First-principles data

When Sn replacing Hf next to Li at an interstitial site in m-HfO2 (net spin 1 μB at charge 0 and 0 μB at charge -1, in a metastable form at charge 0) is calculated with HSE06 (remark: one charge is never the lowest (negative U); such values missed their lab check), the energy released on relaxing charge state 0 from the equilibrium geometry of charge state -1 to its own is 1.17 eV, the Huang–Rhys factor in charge state 0, starting from the geometry of charge state -1 is 24, the effective vibrational quantum ħΩ at charge 0 along the generalized coordinate Q between charge states 0 and -1 is 43 meV, the energy released on relaxing charge state -1 from the equilibrium geometry of charge state 0 to its own is 1.13 eV, the Huang–Rhys factor in charge state -1, starting from the geometry of charge state 0 is 24 and the effective vibrational quantum ħΩ at charge -1 along the generalized coordinate Q between charge states 0 and -1 is 42 meV.

We ran DD-r2SCAN on interstitial N in alpha-Al2O3 (R-3c) (net spin 1 μB at charge +2 and 2 μB at charge +1) (remark: the same atoms are lower as another defect; a lower electronic state was found; such values missed their lab check) and found that its energy released on relaxing charge state +2 from the equilibrium geometry of charge state +1 to its own is 2.84 eV and its energy released on relaxing charge state +1 from the equilibrium geometry of charge state +2 to its own is 6.11 eV.

When C replacing O next to P replacing Si in alpha-quartz SiO2 (net spin 1 μB at charge 0 and 0 μB at charge -1) is calculated with HSE06 (remark: such values missed their lab check), the energy released on relaxing charge state 0 from the equilibrium geometry of charge state -1 to its own is 1.24 eV, the Huang–Rhys factor in charge state 0, starting from the geometry of charge state -1 is 22, the effective vibrational quantum ħΩ at charge 0 along the generalized coordinate Q between charge states 0 and -1 is 46 meV, the energy released on relaxing charge state -1 from the equilibrium geometry of charge state 0 to its own is 1.24 eV, the Huang–Rhys factor in charge state -1, starting from the geometry of charge state 0 is 22 and the effective vibrational quantum ħΩ at charge -1 along the generalized coordinate Q between charge states 0 and -1 is 47 meV.

We ran DD-r2SCAN on Au replacing Hf in HfZrO4 (Pc, #7) (net spin 1 μB at charge -2 and 0 μB at charge -3) (remark: it has rearranged away from the named sites; such values missed their lab check) and found that its energy released on relaxing charge state -2 from the equilibrium geometry of charge state -3 to its own is 1.79 eV and its energy released on relaxing charge state -3 from the equilibrium geometry of charge state -2 to its own is 1.45 eV.

When In on a lattice site next to Ni at an interstitial site in diamond cubic Si (net spin 1 μB at charge 0 and 0 μB at charge -1, in a metastable form at charge -1) is calculated with DD-r2SCAN (remark: such values missed their lab check), the energy released on relaxing charge state 0 from the equilibrium geometry of charge state -1 to its own is 0.09 eV, the Huang–Rhys factor in charge state 0, starting from the geometry of charge state -1 is 5.5, the effective vibrational quantum ħΩ at charge 0 along the generalized coordinate Q between charge states 0 and -1 is 16 meV, the energy released on relaxing charge state -1 from the equilibrium geometry of charge state 0 to its own is 0.08 eV, the Huang–Rhys factor in charge state -1, starting from the geometry of charge state 0 is 5.4 and the effective vibrational quantum ħΩ at charge -1 along the generalized coordinate Q between charge states 0 and -1 is 16 meV.

We ran DD-r2SCAN on Hf replacing Si next to a N vacancy in β-Si3N4 (on the N site with 3 Si neighbours at a mean 1.74 Å, net spin 1 μB at charge -2 and 0 μB at charge -3) (remark: such values missed their lab check) and found that its energy released on relaxing charge state -2 from the equilibrium geometry of charge state -3 to its own is 1.16 eV, its Huang–Rhys factor in charge state -2, starting from the geometry of charge state -3 is 21, its effective vibrational quantum ħΩ at charge -2 along the generalized coordinate Q between charge states -2 and -3 is 49 meV, its energy released on relaxing charge state -3 from the equilibrium geometry of charge state -2 to its own is 0.72 eV, its Huang–Rhys factor in charge state -3, starting from the geometry of charge state -2 is 16 and its effective vibrational quantum ħΩ at charge -3 along the generalized coordinate Q between charge states -2 and -3 is 35 meV.

When N replacing O next to an O vacancy in beta-Ga2O3 (on the O site with 4 Ga neighbours at a mean 2.01 Å and the O site with 3 Ga neighbours at a mean 1.87 Å, net spin 0 μB at charge +3 and 1 μB at charge +2) is calculated with HISS (remark: a lower electronic state was found; the pair isn't bound at some charges; from an extrapolated curve; such values missed their lab check), the energy released on relaxing charge state +2 from the equilibrium geometry of charge state +3 to its own is 4.49 eV and the Huang–Rhys factor in charge state +2, starting from the geometry of charge state +3 is 120.

We ran DD-r2SCAN on Cl replacing C next to F at an interstitial site in 4H-SiC (on the hexagonal site of C, net spin 1 μB at charge +1 and 0 μB at charge 0) (remark: such values missed their lab check) and found that its energy released on relaxing charge state +1 from the equilibrium geometry of charge state 0 to its own is 0.48 eV, its Huang–Rhys factor in charge state +1, starting from the geometry of charge state 0 is 7.6, its effective vibrational quantum ħΩ at charge +1 along the generalized coordinate Q between charge states +1 and 0 is 57 meV, its energy released on relaxing charge state 0 from the equilibrium geometry of charge state +1 to its own is 0.32 eV, its Huang–Rhys factor in charge state 0, starting from the geometry of charge state +1 is 5.0 and its effective vibrational quantum ħΩ at charge 0 along the generalized coordinate Q between charge states +1 and 0 is 55 meV.